Simulation summary

Task: estimate the RPBE on r2SCAN geometries result for substitutional Rh on the Ta site in amorphous Ta50N32O18 (mean of the per-site values) (remark: not checked against measurements; a learned potential made the glass; only 1 site gave a value; sites were chosen for an easy hop of the host's atom).
Answer: Ea(vacancy hop) − Ea(Ta self-hop), from barrier difference minus vacancy binding 0.58 eV